{"compound": "low-density a-InGaZnO4 (ρ = 4.75 g/cm³)", "system": "H atom (neighbours In at 2.18 Å (which has 5 O); nearest O at 2.67 and 2.68 Å; H at 0.884 Å) at an O vacancy holding two H (charge +1; as H2; the missing O was bonded to 2 In, 1 Ga and 1 Zn; nearest metals Zn at 2.2 Å, Ga at 2.3 Å, In at 2.6 Å, In at 2.6 Å and Ga at 3.2 Å)", "method": "LAK on r2SCAN geometries", "remark": "a learned potential made the glass; this form is never the stable one in HSE06", "local s spin magnetization inside the PAW sphere [electrons]": 0.066}
{"compound": "In-Ga-Zn oxide (amorphous, 2:1:1 metal atomic ratio)", "system": "In atom (neighbours O at 2.11, 2.14, 2.17, 2.23, 2.24 and 2.33 Å; nearest metal Ga at 3.21 Å; 4.48 Å from the defect) at an O vacancy (charge +1; the missing O was bonded to 3 In and 1 Ga; nearest metals In at 1.9 Å, Ga at 2.2 Å, In at 2.7 Å, In at 3.4 Å and In at 3.6 Å)", "method": "HSE06 on r2SCAN geometries", "remark": "a learned potential made the glass; this form is never the stable one in HSE06", "local s spin magnetization inside the PAW sphere [electrons]": 0.001, "p contribution to the atom's net spin in its projector augmented-wave (PAW) sphere [electrons]": 0.001, "l = 2 spin population in the atom's PAW augmentation sphere [electrons]": 0.001}
{"compound": "amorphous oxide of In and Ga in the atomic ratio 1:1", "system": "In atom (neighbours O at 2.11, 2.19, 2.21, 2.24, 2.28, 2.50 and 2.53 Å; nearest metal In at 3.10 Å; 5.0 Å from the defect) at an O vacancy holding two H (charge +1; as H2; the missing O was bonded to 1 In and 2 Ga; nearest metals Ga at 1.8 Å, In at 2.1 Å, Ga at 3.0 Å, Ga at 3.0 Å and Ga at 3.2 Å)", "method": "HSE06 on r2SCAN geometries", "remark": "a learned potential made the glass; it may ionize in a larger cell; this form is never the stable one in HSE06", "local s spin magnetization inside the PAW sphere [electrons]": 0.006, "p contribution to the atom's net spin in its projector augmented-wave (PAW) sphere [electrons]": 0.002, "l = 2 spin population in the atom's PAW augmentation sphere [electrons]": 0.000}
{"compound": "In-Ga-Zn oxide (amorphous, 1:2:1 metal atomic ratio)", "system": "O atom (neighbours Ga at 1.89 Å (which has 4 O), Zn at 1.95 Å (4 O), Zn at 1.99 Å (4 O); 2.45 Å from the defect) with the most spin in its sphere at interstitial H (charge 0; as H on metal; nearest metals Zn at 1.6 Å, Ga at 2.6 Å, Zn at 3.2 Å, Ga at 3.4 Å and In at 3.4 Å)", "method": "DFT (r2SCAN)", "remark": "a learned potential made the glass; the structure isn't a minimum in HSE06; this form is never the stable one in HSE06", "local s spin magnetization inside the PAW sphere [electrons]": 0.009, "p contribution to the atom's net spin in its projector augmented-wave (PAW) sphere [electrons]": 0.238}
{"compound": "amorphous In-Ga-Zn oxide (In:Ga:Zn = 2:3:1)", "system": "In atom (neighbours O at 2.10, 2.15, 2.20, 2.21, 2.21 and 2.31 Å; nearest metal Ga at 2.88 Å; 4.53 Å from the defect) at an O vacancy (charge +1; the missing O was bonded to 2 In and 1 Ga; nearest metals Ga at 1.6 Å, In at 2.5 Å, In at 2.6 Å, Zn at 2.9 Å and Ga at 2.9 Å)", "method": "HSE06 on r2SCAN geometries", "remark": "a learned potential made the glass; this form is never the stable one in HSE06", "local s spin magnetization inside the PAW sphere [electrons]": 0.003, "p contribution to the atom's net spin in its projector augmented-wave (PAW) sphere [electrons]": 0.001, "l = 2 spin population in the atom's PAW augmentation sphere [electrons]": 0.000}
{"compound": "amorphous oxide of In and Zn in the atomic ratio 5:1", "system": "H atom (neighbours Zn at 1.85 Å (which has 4 O); nearest O at 2.18 and 2.38 Å) with the most spin in its sphere at interstitial H (charge 0; as H on metal; nearest metals Zn at 1.9 Å, Zn at 2.8 Å, Zn at 3.0 Å, In at 3.0 Å and In at 3.1 Å)", "method": "DFT (r2SCAN)", "remark": "a learned potential made the glass; this form is never the stable one in HSE06", "local s spin magnetization inside the PAW sphere [electrons]": 0.291}
{"compound": "amorphous oxide of Ga and Zn in the atomic ratio 1:2", "system": "Ga atom (neighbours O at 1.84, 1.85 and 1.91 Å; nearest metal Ga at 2.96 Å; 1.61 Å from the defect) with the most spin in its sphere at an O vacancy (charge +1; the missing O was bonded to 1 Ga and 3 Zn; nearest metals Ga at 1.6 Å, Zn at 2.3 Å, Zn at 2.4 Å, Zn at 2.5 Å and Ga at 3.5 Å)", "method": "LAK on r2SCAN geometries", "remark": "a learned potential made the glass; this form is never the stable one in HSE06", "local s spin magnetization inside the PAW sphere [electrons]": 0.097, "p contribution to the atom's net spin in its projector augmented-wave (PAW) sphere [electrons]": 0.104, "l = 2 spin population in the atom's PAW augmentation sphere [electrons]": 0.006}
{"compound": "In-Ga-Zn oxide (amorphous, 1:3:2 metal atomic ratio)", "system": "Zn atom (neighbours O at 1.99, 1.99, 1.99 and 2.01 Å; nearest metal Zn at 2.86 Å; 3.8 Å from the defect) at an O vacancy (charge +1; the missing O was bonded to 2 Ga and 1 Zn; nearest metals Ga at 1.6 Å, Ga at 1.9 Å, Zn at 2.1 Å, Zn at 3.8 Å and Ga at 3.8 Å)", "method": "LAK on r2SCAN geometries", "remark": "a learned potential made the glass; this form is never the stable one in HSE06", "local s spin magnetization inside the PAW sphere [electrons]": 0.004, "p contribution to the atom's net spin in its projector augmented-wave (PAW) sphere [electrons]": 0.005, "l = 2 spin population in the atom's PAW augmentation sphere [electrons]": 0.003}
{"compound": "In-Ga-Zn oxide (amorphous, 1:3:6 metal atomic ratio)", "system": "Zn atom (neighbours O at 1.93, 1.99, 2.00 and 2.24 Å; H at 1.70 Å; nearest metal Zn at 2.78 Å; 1.7 Å from the defect) at interstitial H (charge 0; as H on metal; nearest metals Zn at 1.7 Å, Zn at 1.7 Å, Zn at 2.6 Å, Zn at 3.3 Å and Ga at 3.4 Å)", "method": "LAK on r2SCAN geometries", "remark": "a learned potential made the glass; the structure isn't a minimum in HSE06; this form is never the stable one in HSE06", "local s spin magnetization inside the PAW sphere [electrons]": -0.013, "p contribution to the atom's net spin in its projector augmented-wave (PAW) sphere [electrons]": -0.010, "l = 2 spin population in the atom's PAW augmentation sphere [electrons]": 0.084}
{"compound": "amorphous In-Ga-Zn oxide (In:Ga:Zn = 3:2:1)", "system": "Ga atom (neighbours O at 1.85, 1.86 and 1.90 Å; nearest metal Ga at 3.03 Å; 2.02 Å from the defect) with the most spin in its sphere at an O vacancy holding two H (charge +1; as H2; the missing O was bonded to 2 In, 1 Ga and 1 Zn; nearest metals Ga at 2.0 Å, Zn at 2.6 Å, In at 2.8 Å, In at 3.1 Å and In at 3.6 Å)", "method": "DFT (r2SCAN)", "remark": "a learned potential made the glass; it may ionize in a larger cell; this form is never the stable one in HSE06", "local s spin magnetization inside the PAW sphere [electrons]": 0.139, "p contribution to the atom's net spin in its projector augmented-wave (PAW) sphere [electrons]": 0.119, "l = 2 spin population in the atom's PAW augmentation sphere [electrons]": 0.006}
{"compound": "In-Ga-Zn oxide (amorphous, 1:1:2 metal atomic ratio)", "system": "O atom (neighbours Ga at 1.82 Å (which has 3 O), Zn at 1.87 Å (4 O), Zn at 1.95 Å (4 O); 3.23 Å from the defect) at an O vacancy holding one H (charge 0; as H on metal; the missing O was bonded to 1 Ga and 3 Zn; nearest metals Zn at 1.8 Å, Ga at 1.8 Å, Zn at 2.9 Å, Zn at 3.4 Å and Zn at 3.4 Å)", "method": "DFT (r2SCAN)", "remark": "a learned potential made the glass; this form is never the stable one in HSE06", "local s spin magnetization inside the PAW sphere [electrons]": 0.006, "p contribution to the atom's net spin in its projector augmented-wave (PAW) sphere [electrons]": 0.091}
{"compound": "amorphous Ga-Zn oxide (Ga:Zn = 1:5)", "system": "Zn atom (neighbours O at 1.90, 1.92 and 1.98 Å; H at 1.72 Å; nearest metal Ga at 2.85 Å; 1.72 Å from the defect) at interstitial H (charge 0; as H on metal; nearest metals Zn at 1.6 Å, Zn at 1.7 Å, Zn at 2.6 Å, Zn at 2.7 Å and Ga at 3.3 Å)", "method": "DFT (r2SCAN)", "remark": "a learned potential made the glass; the structure isn't a minimum in HSE06; this form is never the stable one in HSE06", "local s spin magnetization inside the PAW sphere [electrons]": -0.007, "p contribution to the atom's net spin in its projector augmented-wave (PAW) sphere [electrons]": 0.004, "l = 2 spin population in the atom's PAW augmentation sphere [electrons]": 0.044}